| formula | symmetry | system | experiment | functional | remark | result |
|---|---|---|---|---|---|---|
| gallium tin tantalum sulfide (GaSnTaS5) | P-1, no. 2 | - | - | r²SCAN+rVV10 | - | computed least direct gap 0.99 eV |
| Br12Cl12Cs7KMn4Tl4 | C2, no. 5 | - | - | a test of r²SCAN+rVV10's magnetic order (no splitting calculated) | not an altermagnet | mean altermagnetic splitting in HSE06 0.000 eV |
| O12SeTe3 | R-3, no. 148 | - | - | hybrid DFT (HSE06) | - | computed band gap 2.78 eV |
| silver manganese fluoride (AgMnF6) | P-1, no. 2 | - | - | r²SCAN+U | - | largest atomic moment 2.46 μB; magnetisation 0.23 T; lead of parallel spins over the best other order -18 meV per magnetic atom |
| nickel indium oxide (NiIn2O5) | C2/m, no. 12 | - | - | PET-MAD, harmonic, on a structure that the potential relaxed and DFT didn't | - | lowest optical phonon at Γ (negative if imaginary) by a learned potential 117 cm⁻¹; highest phonon at Γ without the LO shift by a learned potential 681 cm⁻¹; lowest phonon among the waves that double the cell (negative if imaginary) by a learned potential 70 cm⁻¹; most imaginary phonon (negative, or 0 if there is none) by a learned potential 0 cm⁻¹; top of the phonon spectrum by a learned potential 703 cm⁻¹; mean phonon frequency by a learned potential 378 cm⁻¹ |
| Mn-Au-Zn compound MnAu6Zn | Cm, no. 8 | - | - | DFT (r2SCAN) | - | magnetic moment 0.00 μB/atom |
| Nb-Pd-Zn compound NbPdZn2 | P4/nmm, no. 129 | - | - | DFT (r2SCAN) | - | formation energy -0.27 eV/atom |
| α-tin selenide | - | treated as non-magnetic | SnSe (Pnma): formation enthalpy -92 kJ/mol (298 K) | r²SCAN+rVV10 | - | formation energy -0.48 eV/atom |
| V3Mn4Ga | P4/mmm | - | - | DFT (r2SCAN) | - | volume 13.5 Å³/atom |
| U4Co4GaAl | P2/m | - | - | DFT (r2SCAN) | - | bulk modulus 170 GPa |
| NiO4Te | P21/c, no. 14 | - | - | hybrid DFT (HSE06) | - | computed least direct gap 2.83 eV; density 6.32 g/cm³; energy above competing phases -58 meV/atom |
| zirconium nitride (Zr6N7) | Cmcm, no. 63 | (013) facet | - | DFT (r2SCAN) | - | work function 3.73 eV |